Simulation summary

VIr3In2 (P4/mmm) was studied in vdW-DF-cx (remark: doubtful: it includes the strain energy of another functional's geometry), where its formation energy per atom equals -0.19 eV atom⁻¹. MnCuPt8Pd6 (Cmmm) was studied in r2SCAN (remark: doubtful: it includes the strain energy of another functional's geometry), where its formation energy per atom equals -0.17 eV atom⁻¹.